compound  functional  d$_{min}$(Al–Ti), adsorbate Al to surface Ti [Å]  shortest bond between an Al atom of the adsorbate and an Al atom of the surface [Å]  d$_{min}$(H–Al), adsorbate H to surface Al [Å]  longest Al-C bond length in the adsorbate [Å]  longest C–C bond in the adsorbed species [Å]  r(Al–H) within the adsorbate [Å]
AlHCp adsorbed on Al-terminated γ-TiAl(110)  rev-vdW-DF2  2.57  2.58  1.77  2.50  1.46  1.79